{"compound": "Al₂As₄MgSi", "space_group": "Pmn2₁", "method": "r²SCAN", "net magnetic moment [μB/atom]": 0.0}
{"compound": "CsAlO2", "space_group": "C2/c", "method": "G₀W₀@r2SCAN (with r2SCAN's spin-orbit coupling added)", "calculated least direct gap by G0W0 with spin-orbit coupling [eV]": 6.93, "calculated excess of the least direct gap over the band gap by G0W0 with spin-orbit coupling [eV]": 0.03}
{"compound": "AgCu₃O₆Pd₂", "space_group": "Pmna", "method": "r²SCAN", "formation energy [eV/atom]": -0.6}
{"compound": "AsCd₄I₂P", "space_group": "Pc", "method": "r2SCAN+rVV10", "calculated least direct gap [eV]": 1.39}
{"compound": "BeCo₂Fe", "space_group": "P4/mmm", "method": "r²SCAN", "density [g/cm³]": 7.46, "energy above competing phases [meV/atom]": 44, "cohesive energy [eV/atom]": 4.63, "states at Fermi level [per eV per atom]": 0.39}
{"compound": "Ca2RuPdH6", "space_group": "Fm-3m", "system": "temperature: 600, bands: hse06", "method": "Boltzmann transport with scattering in proportion to the density of states (r2SCAN's bands fitted to HSE06's, with spin-orbit coupling)", "Seebeck coefficient without doping at 600 K, with scattering in proportion to the density of states [μV/K]": -279}
{"compound": "Cr4Ga", "space_group": "R-3m", "method": "r²SCAN", "shear modulus [GPa]": 110, "Young's modulus [GPa]": 247}
{"compound": "Ag3AuIn2Ga2Te8", "space_group": "P-4", "method": "r2SCAN+rVV10", "formation energy [eV/atom]": -0.3}
{"compound": "O₄Ti₃", "space_group": "P2₁/c", "method": "r2SCAN+U", "formation energy [eV/atom]": -3.0}
{"compound": "layered LCO", "space_group": "R-3m", "method": "DD-r2SCANH", "calculated band gap [eV]": 4.4}
{"compound": "AsCa₂NaNi₂O₁₂V₂", "space_group": "P2₁/c", "method": "r2SCAN+U", "remark": "the magnetic order is undecided", "net magnetic moment [μB/atom]": 0.0}
{"compound": "NiO₆PdRh₂", "space_group": "R3", "method": "r2SCAN+U", "bulk modulus [GPa]": 228}
{"compound": "O₇SrTi₃", "space_group": "P2₁/m", "system": "wavelength: 193", "method": "HSE06 with independent particles", "absorption coefficient at 193 nm on HSE06's bands [per μm]": 83.61, "electronic permittivity by independent particles on HSE06's bands": 4.28, "Abbe number on HSE06's bands": 27.4}
{"compound": "TaW₂", "space_group": "I4/mmm", "system": "spin-orbit: if heavy", "method": "the bands' velocities (r2SCAN, with PBEsol's spin-orbit correction)", "plasma energy in r2SCAN, with any correction for spin-orbit coupling [eV]": 6.35}
{"compound": "CdIn", "space_group": "I4₁/a", "method": "r²SCAN", "density [g/cm³]": 7.38, "cohesive energy [eV/atom]": 1.69, "states at Fermi level [per eV per atom]": 0.40}
{"compound": "CdMg₃S₄", "space_group": "Pm-3m", "system": "(110) slab", "method": "r²SCAN", "surface energy [J/m2]": 0.7}